A Co<sub>La</sub> center in A-lanthanum oxide (M<sub>tot</sub> = 2 μ_B at q = -2, M<sub>tot</sub> = 1 μ_B at q = -3) was studied in HISS (remark: it has rearranged away from the named sites; a lower electronic state was found; the host also self-traps holes; such values missed their lab check), where its free-to-bound emission linewidth at 0 K (hole capture in charge state -3) equals 0.49 eV.
N<sub>i</sub>–Ti<sub>Hf</sub> in m-hafnium oxide (net spin moment: 0 μB for charge +3, 1 μB for charge +2, metastable defect configuration for charge +2) was studied in HISS (remark: it has rearranged away from the named sites; such values missed their lab check), where its emission bandwidth at 0 K for electron capture by a center of charge +3 equals 0.61 eV.
An Au<sub>Hf</sub> center in HZO (Pc, #7) (net spin moment: 1 μB for charge -4, 0 μB for charge -5, metastable defect configuration for charge -4) was studied in DD-r2SCAN (remark: one charge is never the lowest (negative U); it has rearranged away from the named sites; an unsure charge correction; the host also self-traps holes; such values missed their lab check), where its free-to-bound emission linewidth at 0 K (hole capture in charge state -5) equals 0.46 eV.
S on Ge's site next to a vacancy of Ge in diamond-cubic Ge (Fd-3m) (net spin 0 μB at charge 0 and 1 μB at charge -1) was studied in HSE06 hybrid DFT (remark: the spin is unsure; depends on the cell's size; such values missed their lab check), where its emission bandwidth at 0 K for electron capture by a center of charge 0 equals 0.08 eV and its free-to-bound emission linewidth at 0 K (hole capture in charge state -1) equals 0.04 eV.
Within DD-r2SCAN, Co on In's site in bixbyite In2O3 (Ia-3) (on the In site with 6 O neighbours at a mean 2.18 Å, net spin 1 μB at charge +1 and 2 μB at charge 0, in a metastable form at charge 0) (remark: a lower electronic state was found; the host also self-traps holes; such values missed their lab check) is found to have a free-to-bound emission linewidth at 0 K (hole capture in charge state 0) of 0.42 eV.
Nb on In's site in zinc-blende InP (F-43m) (net spin 1 μB at charge +1 and 2 μB at charge 0) was studied in r2SCAN meta-GGA (remark: such values missed their lab check), where its emission bandwidth at 0 K for electron capture by a center of charge +1 equals 0.13 eV and its free-to-bound emission linewidth at 0 K (hole capture in charge state 0) equals 0.13 eV.
A Vac<sub>N</sub> center in c-boron nitride (M<sub>tot</sub> = 0 μ_B at q = +3, M<sub>tot</sub> = 1 μ_B at q = +2) was studied in r2SCAN meta-GGA (remark: one charge would lose its carrier to a band; such values missed their lab check), where its emission bandwidth at 0 K for electron capture by a center of charge +3 equals 0.68 eV.
Vac<sub>Si</sub>–S<sub>C</sub> in 4H-silicon carbide (C_h–Si_k site pair, total magnetization 2 μ_B (q = 0) and 1 μ_B (q = -1)) was studied in HISS (remark: the spin is unsure; such values missed their lab check), where its emission bandwidth at 0 K for electron capture by a center of charge 0 equals 0.43 eV and its free-to-bound emission linewidth at 0 K (hole capture in charge state -1) equals 0.43 eV.
Within HISS, Re on Al's site in wurtzite AlN (P63mc) (net spin 1 μB at charge +3 and 2 μB at charge +2) (remark: such values missed their lab check) is found to have an emission bandwidth at 0 K for electron capture by a center of charge +3 of 0.58 eV.
Interstitial H in Cu2O (Pn-3m) (net spin 0 μB at charge +1 and 1 μB at charge 0, in a metastable form at charge +1) was studied in r2SCAN meta-GGA (remark: such values missed their lab check), where its emission bandwidth at 0 K for electron capture by a center of charge +1 equals 0.13 eV.
Zn on Si's site next to interstitial Cr in diamond cubic Si (Fd-3m) (net spin 3 μB at charge +1 and 4 μB at charge 0) was studied in HISS (remark: such values missed their lab check), where its emission bandwidth at 0 K for electron capture by a center of charge +1 equals 0.12 eV and its free-to-bound emission linewidth at 0 K (hole capture in charge state 0) equals 0.12 eV.
Within HISS, an Ir<sub>Ti</sub> center in rutile titanium dioxide (M<sub>tot</sub> = 2 μ_B at q = +3, M<sub>tot</sub> = 3 μ_B at q = +2) (remark: the spin is unsure; depends on the cell's size; such values missed their lab check) is found to have an emission bandwidth at 0 K for electron capture by a center of charge +3 of 0.49 eV.
A Ti<sub>Ga</sub> center in β-gallium oxide (at the Ga site with 6 O neighbors (average distance 2.00 Å), spin moment 0 μB in the +1 charge state and 1 μB in the 0 charge state) was studied in HISS (remark: the host also self-traps holes; such values missed their lab check), where its free-to-bound emission linewidth at 0 K (hole capture in charge state 0) equals 0.61 eV.
Cl on O's site in monoclinic ZrO2 (P21/c) (on the O site with 3 Zr neighbours at a mean 2.09 Å, net spin 1 μB at charge 0 and 0 μB at charge -1) was studied in DD-r2SCAN (remark: a lower electronic state was found; the host also self-traps holes; such values missed their lab check), where its free-to-bound emission linewidth at 0 K (hole capture in charge state -1) equals 0.48 eV.
Within r2SCAN meta-GGA, a Pt<sub>Al</sub> center in alpha-alumina (M<sub>tot</sub> = 1 μ_B at q = -2, M<sub>tot</sub> = 0 μ_B at q = -3) (remark: one charge is never the lowest (negative U); such values missed their lab check) is found to have a free-to-bound emission linewidth at 0 K (hole capture in charge state -3) of 0.60 eV.
Ti on Si's site next to a vacancy of N in beta-Si3N4 (P63/m) (on the N site with 3 Si neighbours at a mean 1.74 Å, net spin 0 μB at charge -1 and 1 μB at charge -2, in a metastable form at charge -1) was studied in r2SCAN meta-GGA (remark: such values missed their lab check), where its emission bandwidth at 0 K for electron capture by a center of charge -1 equals 0.52 eV and its free-to-bound emission linewidth at 0 K (hole capture in charge state -2) equals 0.53 eV.